Computed values

When a C atom (in C2H6InO3; bonded to 3 H and In) of the adsorbed product of the step O-InMe2* + O3 → O-InMe(CH2-OOOH)* (earlier: InMe3 binds at O-H and loses Me as CH4) on (101) surface of α-cristobalite SiO2 with a single-silanol density of 4.9 nm⁻² (areal coverage of 0.61 per square nanometer) is calculated with HSE06 ΔSCF on r2SCAN+rVV10 geometries (remark: not checked against measurements; the product may have lower forms), the shift in carbon 1s binding energy from that of carbon bonded to 3 H and In in trimethylindium vapour is 0.08 eV.